Simulation summary

## Al (space group Fm3̄m), random substitution of aluminum by titanium, 2.9 per 100 lattice sites
PBEsol results
typical nearest-neighbour Ti–Ti separation: 4.43 Å
typical separation of Ti from its nearest Al neighbour: 2.78 Å
typical nearest-neighbour Al–Al separation: 2.81 Å